Computed values

## wurtzite AlN [P63mc], H on N's site, charge -1, 1 unpaired electron, H relaxed off the site, like an interstitial beside a vacancy, no free-carrier scattering, 1e20 defects/cm³, averaged over directions
HSE06 (partly with r²SCAN force constants) + T-matrix and Boltzmann transport results
remark: the same calculation in r2SCAN missed its lab check on dopants that give free carriers; the defect's scattering is probably a little low; leaves out scattering by the defect's spin or reorientation; the change in the bonds probably reaches beyond the atoms calculated; from a small supercell, whose images affect the defect strongly; rough, as a distortion around the defect is nearly unstable
lattice thermal conductivity at 300 K (free paths limited by boundaries to 20 nm): 26.1 W/(m K)
lattice thermal conductivity at 300 K (free paths limited by boundaries to 100 nm): 48.2 W/(m K)
lattice thermal conductivity at 300 K (free paths limited by boundaries to 1000 nm): 68.6 W/(m K)

## ordered Hf0.5Zr0.5O2 [P-1, no. 2], Si_{i} defect, chemically ordered alloy
HSE06 results
remark: a lower state may be missing; the host's gap may be too narrow; this method missed its lab check
transition level above valence band (+4/+2): 3.59 eV
transition level below conduction band (+4/+2): 1.86 eV
transition level above valence band (+2/0): 4.36 eV
transition level below conduction band (+2/0): 1.09 eV